Relaxed structures from a DFT study of the ligand transfer F* + Hhfac → hfac* + HF, which hands hfac to a top Hf atom (originally bonded to 6 F) on HfF4(-111)

They can include metastable forms and reference structures, such as a clean host or a free molecule. Learned potentials proposed many of the starting structures, and made any amorphous part.

A slab (C5F162H2Hf39O2), relaxed in r2SCAN+rVV10 with the first 69 atoms held:
210
Lattice="12.5099 0 0 -5.5877 14.193 0 0 0 32.5" pbc="T T F"
F 2.806 2.562 6
F 9.289 7.303 6.003
F 3.25 12.025 6.001
F 7.399 2.317 6.46
F 1.357 7.042 6.458
F 7.832 11.774 6.458
F 9.179 4.508 6.99
F 3.135 9.234 7.002
F -2.896 13.965 7
Hf 2.873 1.562 7.592
Hf 9.352 6.297 7.591
Hf 3.318 11.026 7.593
F 4.962 1.694 7.654
F -1.068 6.424 7.657
F 5.406 11.157 7.656
F 10.967 2.08 7.878
F 4.935 6.812 7.878
F -1.099 11.543 7.879
F 0.926 1.595 8.066
F 7.404 6.326 8.066
F 1.37 11.058 8.068
Hf 6.797 2.468 8.224
Hf 0.766 7.2 8.225
Hf 7.242 11.93 8.226
F 5.95 4.295 8.403
F -0.084 9.026 8.404
F 6.392 13.757 8.407
F 2.838 3.26 8.813
F 9.318 7.992 8.816
F 3.283 12.723 8.813
F 7.476 0.687 8.967
F 1.449 5.42 8.967
F 7.925 10.15 8.967
F 8.323 3.148 9.326
F 2.291 7.88 9.329
F -3.742 12.61 9.329
F 3.163 0.768 9.55
Hf 11.789 1.54 9.489
F 9.638 5.498 9.549
Hf 5.758 6.271 9.489
Hf -0.275 11.001 9.49
F 3.607 10.232 9.551
F 9.937 0.584 9.859
F 3.909 5.311 9.859
F -2.126 10.045 9.86
F 5.786 2.323 10.029
F 0.604 3.093 10.028
F -0.245 7.053 10.029
F 7.082 7.824 10.027
F 6.231 11.78 10.029
F 1.05 12.554 10.03
F 10.603 3.17 10.136
F 4.571 7.9 10.135
F -1.461 12.632 10.136
F 0.861 0.434 10.394
F 7.336 5.162 10.395
F 1.303 9.893 10.395
Hf 2.266 4.192 10.596
Hf 8.743 8.924 10.597
Hf 2.71 13.655 10.597
F 3.833 2.986 11.087
Hf 9.09 4.203 11.057
F -2.197 7.72 11.088
Hf 3.058 8.934 11.057
F 4.281 12.452 11.087
Hf -2.975 13.665 11.057
F 6.87 0.623 11.476
F 0.838 5.354 11.476
F 7.316 10.086 11.477
F 11.544 1.48 11.613
F 5.514 6.223 11.607
F -0.53 10.937 11.627
F 4.397 0.5 11.705
F -1.631 5.227 11.682
F 4.839 9.965 11.694
F 7.504 3.015 11.781
F 1.458 7.762 11.786
F -4.574 12.492 11.79
Hf 5.534 2.192 12.037
Hf -0.505 6.925 12.031
Hf 5.976 11.649 12.05
F 9.231 0.402 12.233
F 3.223 5.132 12.192
F -2.839 9.866 12.246
F 1.701 3.073 12.324
F 8.19 7.791 12.295
F 2.157 12.494 12.298
F 2.077 0.623 12.649
F 9.879 3.015 12.583
F 3.848 7.747 12.595
F -2.21 12.464 12.588
F 8.536 5.335 12.658
F 2.526 10.049 12.683
F 5.476 4.09 12.833
F -0.59 8.808 12.896
F 5.909 13.545 12.872
Hf 10.633 1.261 13.448
F 3.926 2.254 13.428
Hf 4.605 5.994 13.445
F -2.102 6.929 13.395
F 4.368 11.708 13.423
Hf -1.442 10.725 13.472
F 0.118 1.571 13.829
F 6.299 1.6 13.823
F 0.278 6.336 13.81
F 6.574 6.365 13.824
F 6.723 10.992 13.823
F 0.556 11.008 13.858
Hf 2.054 2.114 14.169
F 2.696 6.146 14.243
Hf 8.537 6.853 14.159
Hf 2.511 11.553 14.198
F 8.715 1.532 14.299
F -3.365 10.959 14.359
F 1.855 13.502 14.517
F 1.433 4.033 14.602
F 7.83 8.754 14.559
F 10.745 2.773 14.935
F -1.331 12.266 14.926
F 2.734 0.277 14.998
F 9.225 4.985 15.002
F 4.635 7.458 15.016
F 3.218 9.75 15.072
F 10.76 0.158 15.187
F 4.82 4.82 15.154
F -1.333 9.63 15.24
Hf 7.223 1.141 15.634
Hf 1.17 5.905 15.61
F -2.603 7.355 15.649
F 3.458 2.602 15.732
Hf 7.614 10.598 15.688
F 3.906 12.04 15.732
F 5.35 0.172 15.785
F -0.693 4.883 15.752
F 5.753 9.625 15.908
F 1.039 2.059 16.004
F 7.575 6.686 15.988
F 1.468 11.565 16.024
F 6.479 12.245 16.023
F 5.985 2.732 16.119
F -0.168 7.383 16.139
F 2.288 7.561 16.156
F 8.683 0.038 16.461
F 8.604 2.599 16.499
Hf 10.127 3.952 16.51
F 2.827 4.993 16.457
F -3.441 12.07 16.549
Hf -1.952 13.423 16.52
Hf 4.025 8.598 16.635
F -3.452 9.458 16.55
Hf 4.413 3.852 17.078
Hf -1.664 8.563 17.137
Hf 4.842 13.315 17.114
F 12.179 0.219 17.376
F 11.406 2.609 17.443
F 6.113 4.936 17.408
F 5.575 7.363 17.357
F 0.097 9.658 17.401
F -0.688 12.064 17.442
F 2.138 0.289 17.471
F 8.601 4.889 17.525
F 2.554 9.755 17.509
F 6.883 0.963 17.65
F 0.896 5.588 17.611
F 7.319 10.554 17.722
F 2.602 2.845 18.031
Hf 7.378 6.553 18.048
F 9.298 7.305 18.041
F 4.39 0.214 18.124
Hf 0.804 1.832 18.06
F -1.609 4.956 18.107
Hf 1.229 11.289 18.071
F 3.019 12.226 18.089
F 4.797 9.586 18.252
F 3.352 7.361 18.357
F 9.987 0.298 18.543
H 3.608 6.37 18.512
F 5.611 12.047 18.509
F 5.14 2.644 18.635
F 3.952 5.112 18.602
F -2.081 9.706 18.6
F -0.733 7.371 18.678
F 7.209 8.418 18.929
F 0.413 3.597 19.218
F 0.821 13.091 19.201
Hf 5.891 0.87 19.47
Hf -0.103 5.589 19.455
Hf 6.305 10.273 19.52
F 0.835 0.979 19.728
F 7.191 5.769 19.744
F 1.294 10.491 19.783
F 1.459 6.203 20.321
F 7.363 1.601 20.378
F 7.771 10.903 20.51
O 5.589 8.734 20.779
O 4.899 11.251 20.755
F 4.64 0.677 20.865
F -1.312 5.405 20.884
F 4.425 6.281 21.03
F 2.833 12.928 21.103
C 4.558 8.581 21.503
C 3.94 10.88 21.49
C 3.656 9.571 21.857
C 4.396 7.154 22.04
C 3.11 12.039 22.058
H 2.796 9.344 22.464
F 1.963 11.617 22.594
F 3.25 6.999 22.706
F 5.409 6.875 22.867
F 3.821 12.654 23.011

A slab (C5F162H2Hf39O2), relaxed in r2SCAN+rVV10 with the first 69 atoms held:
210
Lattice="12.5099 0 0 -5.5877 14.193 0 0 0 32.5" pbc="T T F"
F 2.806 2.562 6
F 9.289 7.303 6.003
F 3.25 12.025 6.001
F 7.399 2.317 6.46
F 1.357 7.042 6.458
F 7.832 11.774 6.458
F 9.179 4.508 6.99
F 3.135 9.234 7.002
F -2.896 13.965 7
Hf 2.873 1.562 7.592
Hf 9.352 6.297 7.591
Hf 3.318 11.026 7.593
F 4.962 1.694 7.654
F -1.068 6.424 7.657
F 5.406 11.157 7.656
F 10.967 2.08 7.878
F 4.935 6.812 7.878
F -1.099 11.543 7.879
F 0.926 1.595 8.066
F 7.404 6.326 8.066
F 1.37 11.058 8.068
Hf 6.797 2.468 8.224
Hf 0.766 7.2 8.225
Hf 7.242 11.93 8.226
F 5.95 4.295 8.403
F -0.084 9.026 8.404
F 6.392 13.757 8.407
F 2.838 3.26 8.813
F 9.318 7.992 8.816
F 3.283 12.723 8.813
F 7.476 0.687 8.967
F 1.449 5.42 8.967
F 7.925 10.15 8.967
F 8.323 3.148 9.326
F 2.291 7.88 9.329
F -3.742 12.61 9.329
F 3.163 0.768 9.55
Hf 11.789 1.54 9.489
F 9.638 5.498 9.549
Hf 5.758 6.271 9.489
Hf -0.275 11.001 9.49
F 3.607 10.232 9.551
F 9.937 0.584 9.859
F 3.909 5.311 9.859
F -2.126 10.045 9.86
F 5.786 2.323 10.029
F 0.604 3.093 10.028
F -0.245 7.053 10.029
F 7.082 7.824 10.027
F 6.231 11.78 10.029
F 1.05 12.554 10.03
F 10.603 3.17 10.136
F 4.571 7.9 10.135
F -1.461 12.632 10.136
F 0.861 0.434 10.394
F 7.336 5.162 10.395
F 1.303 9.893 10.395
Hf 2.266 4.192 10.596
Hf 8.743 8.924 10.597
Hf 2.71 13.655 10.597
F 3.833 2.986 11.087
Hf 9.09 4.203 11.057
F -2.197 7.72 11.088
Hf 3.058 8.934 11.057
F 4.281 12.452 11.087
Hf -2.975 13.665 11.057
F 6.87 0.623 11.476
F 0.838 5.354 11.476
F 7.316 10.086 11.477
F 11.543 1.483 11.614
F 5.512 6.22 11.613
F -0.528 10.937 11.628
F 4.397 0.5 11.703
F -1.632 5.228 11.683
F 4.838 9.965 11.694
F 7.504 3.017 11.783
F 1.456 7.762 11.788
F -4.571 12.489 11.789
Hf 5.533 2.194 12.038
Hf -0.506 6.925 12.03
Hf 5.977 11.65 12.05
F 9.228 0.402 12.239
F 3.213 5.129 12.219
F -2.839 9.863 12.245
F 1.704 3.056 12.307
F 8.188 7.777 12.287
F 2.155 12.487 12.292
F 9.882 3.019 12.586
F 3.845 7.747 12.588
F -2.205 12.462 12.585
F 2.076 0.617 12.652
F 8.541 5.332 12.659
F 2.526 10.051 12.678
F 5.474 4.089 12.848
F -0.59 8.806 12.897
F 5.91 13.545 12.862
Hf 10.631 1.266 13.448
F 3.923 2.252 13.422
F -2.107 6.937 13.398
F 4.368 11.707 13.426
Hf 4.605 6.004 13.453
Hf -1.44 10.723 13.467
F 0.114 1.562 13.837
F 6.293 1.58 13.815
F 0.261 6.318 13.805
F 6.58 6.345 13.832
F 6.726 10.989 13.82
F 0.559 10.987 13.862
Hf 2.056 2.108 14.172
Hf 8.537 6.846 14.163
Hf 2.508 11.552 14.193
F 8.711 1.552 14.303
F 2.68 6.218 14.265
F -3.36 10.968 14.349
F 1.372 4.031 14.541
F 7.875 8.76 14.529
F 1.857 13.499 14.495
F -1.321 12.257 14.922
F 2.705 0.25 14.993
F 10.742 2.776 14.95
F 9.176 4.966 15.016
F 4.651 7.493 14.993
F 3.192 9.707 15.053
F 10.742 0.14 15.166
F 4.79 4.853 15.168
F -1.343 9.616 15.239
Hf 7.218 1.137 15.63
Hf 1.17 5.873 15.596
F 3.468 2.545 15.729
F -2.573 7.301 15.671
Hf 7.628 10.599 15.68
F 3.905 11.997 15.74
F 5.339 0.172 15.774
F -0.754 4.932 15.763
F 5.791 9.596 15.89
F 1.044 2.074 16.005
F 7.552 6.758 15.998
F 1.457 11.588 16.017
F 6.472 12.233 16.015
F 6.03 2.734 16.104
F -0.077 7.423 16.122
F 8.678 0.012 16.435
F 2.739 4.833 16.402
F 2.428 7.38 16.409
F 8.63 2.573 16.538
Hf 10.115 3.951 16.526
F -3.455 9.434 16.542
F -3.429 12.049 16.539
Hf -1.954 13.42 16.512
Hf 4.037 8.624 16.631
Hf 4.405 3.849 17.098
Hf -1.666 8.55 17.126
Hf 4.835 13.31 17.102
F 12.165 0.224 17.325
F 6.137 4.931 17.406
F 5.452 7.324 17.406
F 0.087 9.656 17.412
F 2.543 9.784 17.445
F -0.692 12.056 17.436
F 2.113 0.241 17.472
F 11.436 2.637 17.45
F 8.606 4.914 17.515
F 6.88 0.905 17.639
F 0.843 5.49 17.565
F 7.34 10.584 17.719
Hf 7.335 6.553 18.047
F 9.264 7.309 18.048
F 4.376 0.193 18.128
Hf 0.805 1.801 18.059
F 2.6 2.744 18.058
Hf 1.228 11.295 18.06
F 3.025 12.23 18.093
F -1.632 4.909 18.216
F 4.815 9.69 18.182
F 9.984 0.321 18.51
F 5.644 12.098 18.526
F 5.173 2.598 18.619
F 3.924 4.975 18.563
F -0.749 7.32 18.641
F -2.09 9.673 18.599
F 3.363 7.738 18.775
F 7.154 8.436 18.873
H 2.741 7.089 19.118
F 0.812 13.062 19.212
F 0.445 3.584 19.269
Hf -0.075 5.558 19.424
Hf 5.891 0.851 19.466
Hf 6.309 10.304 19.506
F 0.763 0.938 19.723
F 7.248 5.793 19.762
F 1.328 10.463 19.758
F 1.615 6.376 19.929
F 7.374 1.576 20.365
F 7.776 10.913 20.507
O 4.882 11.264 20.735
O 5.604 8.758 20.763
F 4.651 0.657 20.871
F 4.498 6.285 21.019
F -0.989 5.5 21.065
F 2.836 12.941 21.113
C 4.579 8.592 21.49
C 3.934 10.883 21.479
C 3.669 9.572 21.853
C 4.429 7.16 22.022
C 3.094 12.032 22.054
H 2.816 9.337 22.467
F 1.938 11.599 22.56
F 3.262 6.988 22.654
F 5.418 6.901 22.883
F 3.789 12.626 23.033

A slab (C5F161HHf39O2), relaxed in r2SCAN+rVV10 with the first 69 atoms held:
208
Lattice="12.5099 0 0 -5.5877 14.193 0 0 0 32.5" pbc="T T F"
F 2.806 2.562 6
F 9.289 7.303 6.003
F 3.25 12.025 6.001
F 7.399 2.317 6.46
F 1.357 7.042 6.458
F 7.832 11.774 6.458
F 9.179 4.508 6.99
F 3.135 9.234 7.002
F -2.896 13.965 7
Hf 2.873 1.562 7.592
Hf 9.352 6.297 7.591
Hf 3.318 11.026 7.593
F 4.962 1.694 7.654
F -1.068 6.424 7.657
F 5.406 11.157 7.656
F 10.967 2.08 7.878
F 4.935 6.812 7.878
F -1.099 11.543 7.879
F 0.926 1.595 8.066
F 7.404 6.326 8.066
F 1.37 11.058 8.068
Hf 6.797 2.468 8.224
Hf 0.766 7.2 8.225
Hf 7.242 11.93 8.226
F 5.95 4.295 8.403
F -0.084 9.026 8.404
F 6.392 13.757 8.407
F 2.838 3.26 8.813
F 9.318 7.992 8.816
F 3.283 12.723 8.813
F 7.476 0.687 8.967
F 1.449 5.42 8.967
F 7.925 10.15 8.967
F 8.323 3.148 9.326
F 2.291 7.88 9.329
F -3.742 12.61 9.329
F 3.163 0.768 9.55
Hf 11.789 1.54 9.489
F 9.638 5.498 9.549
Hf 5.758 6.271 9.489
Hf -0.275 11.001 9.49
F 3.607 10.232 9.551
F 9.937 0.584 9.859
F 3.909 5.311 9.859
F -2.126 10.045 9.86
F 5.786 2.323 10.029
F 0.604 3.093 10.028
F -0.245 7.053 10.029
F 7.082 7.824 10.027
F 6.231 11.78 10.029
F 1.05 12.554 10.03
F 10.603 3.17 10.136
F 4.571 7.9 10.135
F -1.461 12.632 10.136
F 0.861 0.434 10.394
F 7.336 5.162 10.395
F 1.303 9.893 10.395
Hf 2.266 4.192 10.596
Hf 8.743 8.924 10.597
Hf 2.71 13.655 10.597
F 3.833 2.986 11.087
Hf 9.09 4.203 11.057
F -2.197 7.72 11.088
Hf 3.058 8.934 11.057
F 4.281 12.452 11.087
Hf -2.975 13.665 11.057
F 6.87 0.623 11.476
F 0.838 5.354 11.476
F 7.316 10.086 11.477
F 11.546 1.486 11.615
F 5.509 6.216 11.616
F -0.528 10.935 11.624
F 4.4 0.499 11.701
F -1.629 5.227 11.687
F 4.841 9.962 11.699
F 7.497 3.023 11.784
F 1.455 7.763 11.788
F -4.572 12.488 11.789
Hf 5.531 2.192 12.039
Hf -0.501 6.921 12.04
Hf 5.98 11.649 12.049
F 9.23 0.4 12.237
F 3.196 5.129 12.242
F -2.841 9.859 12.248
F 1.703 3.043 12.291
F 8.181 7.776 12.29
F 2.148 12.5 12.293
F 2.078 0.617 12.648
F 9.874 3.014 12.581
F 3.834 7.737 12.579
F -2.204 12.461 12.58
F 8.552 5.339 12.652
F 2.521 10.071 12.656
F 5.463 4.085 12.858
F -0.585 8.808 12.892
F 5.91 13.545 12.86
Hf 10.634 1.267 13.446
F 3.922 2.248 13.42
F -2.108 6.946 13.403
F 4.365 11.711 13.422
Hf 4.603 5.995 13.454
Hf -1.439 10.72 13.467
F 0.117 1.55 13.843
F 6.297 1.583 13.815
F 0.274 6.322 13.819
F 6.592 6.289 13.835
F 6.728 10.994 13.822
F 0.558 10.993 13.852
Hf 2.055 2.115 14.172
Hf 8.534 6.852 14.163
Hf 2.5 11.567 14.175
F 8.713 1.541 14.304
F 2.69 6.272 14.322
F -3.357 10.989 14.339
F 1.404 4.047 14.499
F 7.876 8.772 14.521
F 1.841 13.497 14.503
F 10.745 2.782 14.933
F 4.717 7.532 14.928
F -1.319 12.261 14.917
F 2.684 0.239 14.987
F 9.182 4.978 15.007
F 3.165 9.696 14.996
F 10.739 0.135 15.164
F 4.73 4.861 15.182
F -1.35 9.611 15.23
Hf 7.217 1.144 15.634
Hf 1.18 5.872 15.638
F 3.474 2.506 15.733
F -2.566 7.284 15.683
Hf 7.656 10.62 15.678
F 3.911 11.97 15.733
F 5.332 0.181 15.77
F -0.699 4.902 15.769
F 5.797 9.638 15.887
F 1.038 2.107 16.008
F 7.523 6.796 15.994
F 1.471 11.545 16.008
F 6.491 12.246 16.012
F 6.026 2.734 16.103
F -0.026 7.453 16.119
F 8.676 -0.001 16.432
F 2.661 4.733 16.432
F 8.628 2.566 16.535
Hf 10.114 3.952 16.517
F 2.571 7.306 16.548
Hf 4.07 8.665 16.532
F -3.454 9.427 16.53
F -3.42 12.038 16.548
Hf -1.955 13.429 16.506
Hf 4.382 3.823 17.118
Hf -1.677 8.532 17.145
Hf 4.833 13.304 17.09
F 12.155 0.217 17.332
F 11.402 2.611 17.442
F 6.117 4.919 17.382
F 5.334 7.287 17.422
F 0.068 9.652 17.418
F 2.536 9.7 17.441
F -0.683 12.06 17.418
F 2.102 0.237 17.458
F 8.574 4.907 17.488
F 6.878 0.895 17.638
F 0.858 5.608 17.637
F 7.325 10.561 17.713
Hf 7.298 6.528 18.036
F 9.224 7.305 18.046
F 4.371 0.19 18.129
Hf 0.794 1.807 18.06
F 2.618 2.705 18.08
F -1.642 4.931 18.128
Hf 1.222 11.27 18.054
F 3.015 12.189 18.071
F 4.749 9.555 18.233
F 9.973 0.27 18.528
F 5.592 12.026 18.485
F 5.185 2.588 18.633
F 3.916 4.975 18.552
F -2.118 9.684 18.588
F -0.787 7.334 18.658
F 7.102 8.41 18.837
F 0.431 3.586 19.218
F 0.812 13.04 19.197
Hf 5.894 0.829 19.471
Hf -0.12 5.562 19.474
Hf 6.279 10.269 19.498
F 0.752 0.934 19.718
F 7.209 5.777 19.753
F 1.345 10.446 19.751
F 7.384 1.533 20.371
F 1.366 6.293 20.373
F 7.747 10.867 20.499
O 4.858 11.229 20.724
O 5.597 8.729 20.768
F 4.66 0.611 20.876
F -1.351 5.345 20.881
F 4.386 6.28 20.986
F 2.811 12.898 21.114
C 4.579 8.559 21.506
C 3.922 10.848 21.485
C 3.67 9.538 21.872
C 4.433 7.121 22.019
C 3.08 11.995 22.059
H 2.824 9.301 22.495
F 1.93 11.56 22.575
F 5.49 6.808 22.776
F 3.327 6.965 22.751
F 3.779 12.599 23.03
